Calculated properties

## isolated neutral Nb–Sn atom pair, lowest-energy state found, with respect to the isolated atoms
scalar-relativistic PBE0 results
remark: not checked against measurements
potential energy of interaction with the atoms 2.4 Å apart: -1.486 eV

## an isolated pair of neutral O and Au atoms, lowest electronic state found, relative to the separate atoms
scalar-relativistic ωB97M-V results
remark: not checked against measurements
potential energy of interaction with the atoms 1.8 Å apart: -1.987 eV

## isolated neutral Ti–Nb atom pair, lowest-energy state found, with respect to the isolated atoms
scalar-relativistic LDA results
remark: not checked against measurements
potential energy of interaction with the atoms 1.2 Å apart: 34.67 eV
potential energy of interaction with the atoms 1.3 Å apart: 18.07 eV
potential energy of interaction with the atoms 1.4 Å apart: 7.726 eV
potential energy of interaction with the atoms 1.5 Å apart: 1.512 eV
potential energy of interaction with the atoms 1.6 Å apart: -2.090 eV
potential energy of interaction with the atoms 1.8 Å apart: -5.128 eV

## isolated neutral Sc–As atom pair, lowest-energy state found, with respect to the isolated atoms
scalar-relativistic LDA results
remark: not checked against measurements
potential energy of interaction with the atoms 0.6 Å apart: 671.1 eV
potential energy of interaction with the atoms 0.7 Å apart: 404.4 eV
potential energy of interaction with the atoms 0.8 Å apart: 257.3 eV
potential energy of interaction with the atoms 0.9 Å apart: 166.0 eV
potential energy of interaction with the atoms 1 Å apart: 106.6 eV
potential energy of interaction with the atoms 1.1 Å apart: 68.24 eV

## isolated neutral C–Zn atom pair, lowest-energy state found, with respect to the isolated atoms
scalar-relativistic Hartree-Fock results
remark: not checked against measurements
potential energy of interaction with the atoms 0.125 Å apart: 8706.0 eV
potential energy of interaction with the atoms 0.15 Å apart: 6294.6 eV
potential energy of interaction with the atoms 0.2 Å apart: 3565.2 eV
potential energy of interaction with the atoms 0.25 Å apart: 2200.3 eV
potential energy of interaction with the atoms 0.3 Å apart: 1460.0 eV
potential energy of interaction with the atoms 0.35 Å apart: 1022.9 eV

## isolated neutral Xe–Ir atom pair, lowest-energy state found, with respect to the isolated atoms
scalar-relativistic r2SCAN results
remark: not checked against measurements
potential energy of interaction with the atoms 0.9 Å apart: 528.1 eV
potential energy of interaction with the atoms 1 Å apart: 335.4 eV
potential energy of interaction with the atoms 1.1 Å apart: 214.6 eV

## isolated neutral Ne–Os atom pair, lowest-energy state found, with respect to the isolated atoms
scalar-relativistic LDA results
remark: not checked against measurements; lacks spin-orbit coupling, which matters here
potential energy of interaction with the atoms 2.6 Å apart: 0.054 eV
potential energy of interaction with the atoms 2.8 Å apart: -0.004 eV
potential energy of interaction with the atoms 3 Å apart: -0.029 eV

## an isolated pair of neutral C and Lu atoms, lowest electronic state found, relative to the separate atoms
scalar-relativistic MP2 results
remark: not checked against measurements
potential energy of interaction with the atoms 0.2 Å apart: 6869.4 eV
potential energy of interaction with the atoms 0.25 Å apart: 4163.2 eV
potential energy of interaction with the atoms 0.35 Å apart: 1827.3 eV
potential energy of interaction with the atoms 0.4 Å apart: 1261.8 eV
potential energy of interaction with the atoms 0.45 Å apart: 891.8 eV
potential energy of interaction with the atoms 0.5 Å apart: 645.8 eV

## isolated neutral Mg–Xe atom pair, lowest-energy state found, with respect to the isolated atoms
scalar-relativistic CCSD(T) results
remark: not checked against measurements
potential energy of interaction with the atoms 3 Å apart: 0.452 eV
potential energy of interaction with the atoms 3.25 Å apart: 0.252 eV
potential energy of interaction with the atoms 3.5 Å apart: 0.137 eV
potential energy of interaction with the atoms 3.75 Å apart: 0.071 eV
potential energy of interaction with the atoms 4 Å apart: 0.036 eV

## isolated neutral Pt–Bi atom pair, lowest-energy state found, with respect to the isolated atoms
scalar-relativistic PBE0 results
remark: not checked against measurements; lacks spin-orbit coupling, which matters here
potential energy of interaction with the atoms 1.2 Å apart: 164.9 eV
potential energy of interaction with the atoms 1.3 Å apart: 106.9 eV
potential energy of interaction with the atoms 1.4 Å apart: 68.59 eV
potential energy of interaction with the atoms 1.5 Å apart: 43.37 eV
potential energy of interaction with the atoms 1.6 Å apart: 26.42 eV
potential energy of interaction with the atoms 1.8 Å apart: 8.156 eV

## isolated neutral He–Sr atom pair, lowest-energy state found, with respect to the isolated atoms
scalar-relativistic CCSD(T) results
remark: not checked against measurements
potential energy of interaction with the atoms 0.3 Å apart: 684.3 eV
potential energy of interaction with the atoms 0.35 Å apart: 496.5 eV
potential energy of interaction with the atoms 0.4 Å apart: 369.3 eV
potential energy of interaction with the atoms 0.45 Å apart: 277.7 eV
potential energy of interaction with the atoms 0.5 Å apart: 210.6 eV
potential energy of interaction with the atoms 0.6 Å apart: 125.2 eV

## isolated neutral Ar–Pt atom pair, lowest-energy state found, with respect to the isolated atoms
scalar-relativistic PBE0 results
remark: not checked against measurements; lacks spin-orbit coupling, which matters here
potential energy of interaction with the atoms 1 Å apart: 141.7 eV
potential energy of interaction with the atoms 1.1 Å apart: 89.48 eV
potential energy of interaction with the atoms 1.2 Å apart: 57.11 eV
potential energy of interaction with the atoms 1.3 Å apart: 36.41 eV
potential energy of interaction with the atoms 1.4 Å apart: 22.96 eV
potential energy of interaction with the atoms 1.5 Å apart: 14.21 eV